Crystal  System  Functional  Remark  Ionization potential [eV]
WMoS4  sheet, -1.5% biaxial strain in its plane  DFT-PBEsol  -  5.79
GeBi2Te4  sheet, +3% biaxial strain in its plane  DFT-PBE  doubtful  4.75
GaCrS2Cl2  two-dimensional (2D) nanosheet  DFT (r2SCAN)  doubtful  6.58
Mo3Se5S  two-dimensional (2D) nanosheet  r²SCAN+rVV10  doubtful  5.76
SnGeSe2  sheet, +4.5% biaxial strain in its plane  rev-vdW-DF2  -  5.36
lead(II) selenite  two-dimensional (2D) nanosheet, in-plane ε_xx = ε_yy = +1.5%  DFT (LDA)  -  6.26
GaIn4AlS6  two-dimensional (2D) nanosheet, using the AlIn4GaSe6 cell parameters  DFT-PBEsol  doubtful  5.88
magnesium dibromide  two-dimensional (2D) nanosheet  DFT-PBEsol  -  7.21
ordered Mo0.25W0.75Se1.5Te0.5  two-dimensional (2D) nanosheet  DFT (LDA)  doubtful  5.07
Sn2ZrS5Se  two-dimensional (2D) nanosheet, using the Sn2GeS5Se cell parameters  DFT-PBE  -  6.33
Ge2Bi3SbTe8  sheet  DFT-PBEsol  -  5.09
GeSe  sheet, +0.5% biaxial strain in its plane  PBE+D3  doubtful  5.24